DFT results

Hf2 Mg2 Zr1 (I4/mmm, No. 139) by r²SCAN -> Hf 5d electron count per atom (filled states) 3.3, barycentre of the filled part of the Hf 5d band referenced to the Fermi energy -1.47 eV, Zr 4d electron count per atom (filled states) 3.1, barycentre of the filled part of the Zr 4d band referenced to the Fermi energy -1.63 eV
aurostibite (AuSb2) by r²SCAN -> minimum Au–Sb interatomic distance 2.79 Å
Mg3 Ru2 Y4 (P2/m, No. 10) by r²SCAN -> reflectivity for light of wavelength 450 nm 53 %, reflectivity for light of wavelength 550 nm 53 %, reflectivity for light of wavelength 633 nm 58 %, reflectivity for light of wavelength 650 nm 58 %
BaScMg2 (P4/mmm) by r²SCAN -> average net Bader charge per Ba atom 0.79 e, average net Bader charge per Sc atom 0.72 e, average net Bader charge per Mg atom -0.76 e
K2CuTaSe4 (Fddd) by r2SCAN+rVV10 -> average QTAIM atomic volume of K 22.6 Å^3, average QTAIM atomic volume of Cu 15.0 Å^3, average QTAIM atomic volume of Ta 15.6 Å^3, average QTAIM atomic volume of Se 38.0 Å^3
Ba2 F11 Mn2 (P3_2, No. 145) by r2SCAN+U shifted to the HSE06 gap -> refractive index extrapolated to infinite wavelength 1.63, ε_∞ 2.64, index of refraction n for 589 nm light 1.67, birefringence Δn at long wavelengths 0.013, refractive-index anisotropy at 589 nm 0.021, Abbe value 11
Cl1 H1 Mg1 O1 (P6_3mc, No. 186) by r2SCAN with spin–orbit coupling -> valence-band spin splitting Δ_v 0.00 meV, energy separation of the spin-split conduction bands 0.00 meV
N1 V1 Zn1 Zr2 (P4/mmm, No. 123) by r²SCAN -> heat of formation -0.90 eV/atom